Calculated properties

With DFT (r2SCAN), we obtain for the (111) surface plane of cuprite-type Ag2O (t_film = 8.1 Å) an avg. NN distance r_NN of 2.063 angstrom, a slab thickness d between the centres of the outermost atoms of 6.764 angstrom and a minimum atomic pair distance r_min of 2.032 angstrom.

With DFT (PBE), we obtain for the (001) surface plane of rock-salt NbC (t_film = 4.5 Å) an avg. NN distance r_NN of 2.135 angstrom, a slab thickness d between the centres of the outermost atoms of 2.242 angstrom and a minimum atomic pair distance r_min of 2.135 angstrom.